Simulation summary

diamond-cubic Ge (space group Fd-3m), Cu on Ge's site, at the measured lattice, charge -1, spin 1, about C3v symmetry, nucleus: Ge with 4 Ge at 2.45 to 2.46 Å, 8.0 Å from the atom with the most spin, mean of 6 alike by r2SCAN on HSE06 geometries (remark: the ground state is unsure; probably depends on the cell's size; sensitive to the k-mesh) → net spin on the atom (in its Voronoi cell) 0.016 electrons
amorphous indium gallium zinc oxide with an atomic ratio of In:Ga:Zn = 3:2:1, In atom (bonded to 7 O at 2.03 to 2.59 Å), sample 4, generated by quenching, no defect introduced by HSE06 on r2SCAN geometries (remark: such values missed their lab check, which had only other elements; a learned potential made the glass) → quadrupole coupling C_Q of ¹¹⁵In -297 MHz
beta-gallium oxide, Fe_Ga–Li_Ga complex, lowest-energy configuration for each charge state by DD-r2SCAN (remark: the supercell may bias an open shell's anisotropy; not checked against measurements) → lowest principal value of the elastic dipole (positive if it expands the crystal) (charge -1, Fermi level at the valence band top) -1.5 eV, middle principal value of the elastic dipole (positive if it expands the crystal) (charge -1, Fermi level at the valence band top) 1.4 eV, highest principal value of the elastic dipole (positive if it expands the crystal) (charge -1, Fermi level at the valence band top) 1.8 eV
dimolybdenum carbide (space group Pbcn), vacancy-assisted La migration, substituting for Mo, with an Mo vacancy partner, cell setting a < c < b by r²SCAN → Bader charge of La (in the lowest state) 1.33 e, magnetic moment of La (in the lowest state) 0 μB, relaxation volume (in the lowest state) 4.0 Å³, shortest La-C distance (in the lowest state) 2.66 Å, shortest La-Mo distance (in the lowest state) 2.77 Å
single Ni adatom on Ru(0001) with both in-plane lattice constants reduced by 1.5% by RPBE (remark: not checked against measurements) → hopping diffusion barrier in the easiest direction 0.201 eV
4H-SiC (0001) bearing a single OH on each uppermost Si atom, ordered monolayer of the silanetriol C4H12O3Si (O-H* + R-Si(OH)3 → O-Si(OH)2R* + H2O, R = butyl), surface density 4.07 molecules per nm², 1 in each cell by rev-vdW-DF2 (remark: this kind of calculation missed its lab check; on the hexagonally stacked one of this polytype's two terraces; the silanes aren't cross-linked) → monolayer thickness (from the uncoated surface's top atom to the molecules', not counting H) 6.4 Å
corundum (alumina), Re_Al defect, charge -1, spin 1/2, about C1 symmetry, nucleus: Al with 6 O at 1.81 to 1.99 Å, 3.51 Å from the atom with the most spin by DD-PBE0 on HSE06 geometries → quadrupole coupling eQVzz/h of ²⁷Al -4.17 MHz, net spin on the atom (in its Voronoi cell) 0.001 electrons
c-indium oxide, Ca_In defect, In site with 6 O ligands, mean bond length 2.18 Å, net spin moment 2 μB when the charge is +1 and 1 μB when it is 0 by HISS (remark: the same atoms are lower as another defect; the host itself traps this carrier about as well; this method missed its lab check) → transition level above valence band (+1/0) 0.80 eV, transition level below conduction band (+1/0) 2.75 eV
I41/amd TiO2 (anatase) as a freestanding (101) slab 6 cation layers thick, 2×1, no adsorbates, 1 Ca_Ti + 1 V_O / 39 Å², dopants in the outermost cation layer by r2SCAN+rVV10 (remark: not checked against measurements; the k-mesh can miss a band edge) → ionisation energy (face near the dopants) 6.14 eV, ionisation energy (far face) 7.64 eV, electron affinity (face near the dopants) 3.55 eV, electron affinity (far face) 5.05 eV, calculated band gap (counting any surface states) 2.59 eV
Ni substituting for Al at the Σ7 (321)[-111] symmetric tilt grain boundary in CsCl-type RuAl, 1.0 solute atoms per nm² by PBEsol + Landauer transport (remark: the same calculation in r2SCAN missed its lab check on pure metals' clean boundaries; may not be converged) → specific resistance added to the clean boundary's 0.040 fΩ m², specific resistance 1.11 fΩ m², mean electron reflection probability 60.3 %, Landauer conductance per area 0.5432 ×10¹⁵ S/m²
glassy Ta2O5, reaction Ta-O + CH3OH → Ta-OCH3 + H-O of one molecule with one Ta-O bond, avg. over 3 typical bond sites by PBE0-D3(BJ) on r2SCAN+rVV10 geometries (remark: the same calculation in r2SCAN+rVV10 missed its lab check on reaction energies; a learned potential made the glass; the search is unsure in glasses with a metal; at some sites the attacked bond doesn't fully break; at some sites it includes a lasting rearrangement of the glass) → reaction energy (from the free gas and the empty glass, negative if favourable) 1.27 eV
non-crystalline In-Ga oxide of metal composition In:Ga = 1:1, O atom (bonded to 1 In and 2 Ga; 3.35 Å from the defect) at an O vacancy (charge +2; the missing O was bonded to 1 In and 2 Ga; nearest metals Ga at 1.7 Å, Ga at 1.8 Å, In at 2.1 Å, Ga at 2.9 Å and Ga at 3.2 Å) by LAK on r2SCAN geometries (remark: such values missed their lab check; a learned potential made the glass; includes a lasting rearrangement of the glass) → quadrupole coupling C_Q of ¹⁷O 5.31 MHz
V_O–H pair near the amorphous Al2O3/β-Ga2O3(-201) heterointerface, in the amorphous Al2O3, 0.7 Å away from interface 2 by HSE (remark: one site in one model; shallow levels aren't counted; the passivant doesn't stay bonded at the defect; its depth differs with its charge) → stable charge with the Fermi level at the VBM of β-Ga2O3 3 e, stable charge with the Fermi level at the CBM of β-Ga2O3 1 e
Si2N2O (space group Cmc21), interstitial Fe, in the lowest form on its migration path by HSE (remark: the supercell may bias an open shell's anisotropy; not checked against measurements) → lowest principal value of the elastic dipole (positive if it expands the crystal) (charge +2, Fermi level at the valence band top) -11.6 eV, middle principal value of the elastic dipole (positive if it expands the crystal) (charge +2, Fermi level at the valence band top) -10.0 eV, highest principal value of the elastic dipole (positive if it expands the crystal) (charge +2, Fermi level at the valence band top) -7.2 eV
the reaction ZrF4* + AlCl2* → AlCl2F* + ZrF3* on Al-terminated D023-ZrAl3(110) by optB88-vdW//rev-vdW-DF2 (remark: the same calculation in rev-vdW-DF2 missed its lab check) → activation barrier from the separately adsorbed reactants 0.68 eV
1L-WSe2, recoil ejection of Se from the surface, Se recoil of 7.022 eV, one trajectory, polar 50° from the outward normal, azimuth random among open directions, Se outermost with 3 bonds to surface W atoms, 1.51 nm² cell, 0 K by r2SCAN molecular dynamics → magnetic moment within the Se's atomic spheres (at 271.16 fs) 1.09 μB